First-principles data

With r2SCAN with semicore states, we obtain for an O atom (bonded to 2 In and 1 Ga at 1.84 to 2.30 Å) in amorphous InGaZnO4 of low density (4.75 g/cm³) (defect-free, quenched sample 1) (remark: such values missed their lab check; a learned potential made the glass; the sign means little, as η is near 1) a ¹⁷O quadrupolar coupling constant C_Q of 4.22 MHz.
With rev-vdW-DF2//r2SCAN+rVV10, we obtain for the reaction Ru(chd)(CO)2* + H2 → Ru(chd)(CO)(H2)* + CO on methylated amorphous SiO2 (a model of SiOCH), with 2.8 Si-CH3 and 1.4 OH per nm², carrying the product of Ru(chd)(CO)3 → Ru(chd)(CO)2* + CO (1.45 nm² of surface per supercell) (remark: not checked against measurements; an approximate top, which may be no true saddle; an unconfirmed saddle; one patch of a glass that a learned potential made; the slab may have a lower form) an activation energy from the adsorbed state of 1.42 eV and an ETS relative to the separated reactants of 1.33 eV.
Calculations on the gas-phase reaction Ru(EtCp)2 + H2O → Ru(EtCp)(OH) + EtCpH with ωB97M(2)//PBE0-D3(BJ) (remark: not checked against measurements) yield an enthalpy of reaction at 298 K of 295.1 kJ/mol.
With r2SCAN + Kubo-Greenwood on PBEsol geometries, we obtain for randomly placed interstitial H atoms in Mo (space group Im-3m) (12.0 per 100 lattice sites, atoms at rest, averaged over directions) (remark: not checked against measurements) a residual resistivity ρ0 of 9.7 μΩ-cm and a residual electrical resistivity normalized by defect concentration of 0.81 μΩ cm per % of sites.
With r2SCAN, we obtain for a vacancy of Hf in monoclinic HfO2 (space group P21/c) (net spin 1 μB at charge -1 and 0 μB at charge -2, in a metastable form at charge -1) (remark: one charge is never the lowest (negative U); from an extrapolated curve; such values missed their lab check) an E(q = -1, Req of q = -2) − E(q = -1, Req of q = -1) of 1.16 eV and a Huang-Rhys parameter for charge state -1, from the relaxed geometry of charge state -2 of 44.
With HSE06-D3(BJ)//r2SCAN+rVV10, we obtain for the reaction HfCp(NMe2)3 → Hf(C5H5)(NMe2)2* + NMe2* (HfCp(NMe2)3 = (cyclopentadienyl)tris(dimethylamido)hafnium) on native oxide of tungsten, modeled as amorphous WO₃ with 4.1 OH per nm² (1.46 nm² of surface per supercell) (remark: r2SCAN+rVV10 missed its lab check on barriers; one patch of a glass that a learned potential made) an activation energy from the adsorbed state of 0.07 eV and an ETS relative to the separated reactants of -1.48 eV.
With PBE0-D3(BJ) on r2SCAN+rVV10 geometries, we obtain for one Cl2 molecule in organosilicate glass (SiCOH) with two methyl groups to three Si (modelled as Si27C18O45H54) (at one cell's lowest site, centred 2.41 Å from the nearest atom of the undisturbed glass, closest contact Cl to H 2.86 Å) (remark: not checked against measurements; the glass is a bond-switching model; for the intact gas, which may also react with the glass) a gas insertion energy E_ins (w.r.t. the free gas, negative for binding) of -0.41 eV.
With r2SCAN+rVV10//rev-vdW-DF2, we obtain for Cu(111) with adsorbed CH₃C(N)NC(CH₂)CHO (remark: the same calculation in rev-vdW-DF2 missed its lab check) a formation energy (gas-phase reference states: CH₄, H₂O, NH₃, H₂) of 7.96 eV.
With r2SCAN, we obtain for an O atom (bonded to 1 Ga and 2 Zn; 3.08 Å from the defect) at an O vacancy (charge +2; the missing O was bonded to 2 Ga and 1 Zn; nearest metals Zn at 2.6 Å, Ga at 2.9 Å, Ga at 3.0 Å, Ga at 3.1 Å and Ga at 3.2 Å) in non-crystalline Ga-Zn oxide of metal composition Ga:Zn = 2:1 (remark: not checked against measurements; a learned potential made the glass; without the cell's charged background, about 0.2 eV higher per unit of positive charge; with the core hole its sign may differ) an initial-state O 1s core-level binding energy shift relative to the O average in the defect-free film of -0.25 eV and an O 1s BE shift (initial state only, same atom, defective minus pristine) of 0.20 eV.
With detailed balance with unit sticking on r2SCAN+rVV10//rev-vdW-DF2, we obtain for MoO₂Br adsorbed on the Mo/N-terminated (001) surface of β-Mo₂N (remark: the same calculation in rev-vdW-DF2 missed its lab check on binding energies) a base-10 logarithm of the desorption rate constant in s⁻¹ at 200 °C of -42.1, a base-10 logarithm of the desorption rate constant in s⁻¹ at 300 °C of -31.5 and a base-10 logarithm of the desorption rate constant in s⁻¹ at 400 °C of -24.0.
With r2SCAN with semicore states, we obtain for an O atom (bonded to 2 In, 1 Ga and 1 Zn at 1.84 to 2.23 Å) in amorphous In-Ga-Zn oxide (In:Ga:Zn = 3:1:1) (defect-free, quenched sample 4) (remark: such values missed their lab check; a learned potential made the glass) a ¹⁷O quadrupolar coupling constant C_Q of 2.63 MHz.
Calculations on the reaction Ru(acac)3(g) + 33/17 BH3(g) → Ru(s) + 33/17 BH2OC(CH3)(CHC(CH3)(O))(g) + 15/17 CH3CHO(g) + 1.456 C2H4(g) + 0.6176 CO2(g) (acac: acetylacetonate) with ωB97M-V with measured sublimation enthalpies (remark: this method missed its lab check) yield a ΔH(298 K) of reaction of -3.59 eV.
With r2SCAN+rVV10 on r2SCAN geometries, we obtain for an extra Rh atom in organosilicate glass (SiCOH) with one methyl group to each Si (charge +1, Fermi level at mid-gap, mean over cells' lowest sites) (remark: not checked against measurements; the glass is a bond-switching model) a formation energy with μ_Rh = E(bulk Rh) of 3.97 eV and a solution energy referenced to the isolated Rh atom of -1.81 eV.
With r2SCAN on HSE06 geometries, we obtain for Ge replacing Al adjacent to an Al monovacancy in alpha-aluminium oxide (space group R3̄c) (charge -1, spin 1/2, about C1 symmetry, nucleus: O with 4 Al at 1.87 to 2.02 Å, 2.5 Å from the atom with the most spin) (remark: in a test radical the isotropic part was over 25% off the all-electron value) a Fermi contact hyperfine coupling a_iso of ¹⁷O of -20.8 MHz and a ¹⁷O anisotropic hfi parameter (A∥ − a)/2 of -20.9 MHz.
Calculations on the band of the umbrella of SiH3 bonded to Si (one mode per cell) at the reacting site after the step SiH4(g) → SiH3* + H* (at two bonded surface atoms (bare Si and bare Si)) on otherwise H-covered Si(110) (1.3 nm² cell) with PBEsol (remark: not checked against measurements; the product may have lower forms) yield an infrared intensity per cell for polarization perpendicular to the surface of 79 km/mol.
With r2SCAN+rVV10, we obtain for Mo4 cluster adsorbed on the bare WC(0001) surface with W termination (most favorable lying-down configuration) a minimum Mo-Mo interatomic distance in the cluster of 2.47 angstrom, a minimum distance to surface W atoms of 2.55 angstrom, a Bader charge transfer from the cluster to the support (positive when the cluster loses electrons) of -0.34 e, a net spin magnetisation of the cluster by Hirshfeld partitioning of 0.0 μ_B and a metal–support adhesion energy of the whole cluster, with the free cluster held in its adsorbed shape (positive if bound) of 13.55 eV.